{"formula": "orthorhombic CuAl2PN4", "sg": "Pmc21, #26", "xc": "r2SCAN meta-GGA", "net magnetic moment [μB/atom]": 0.00}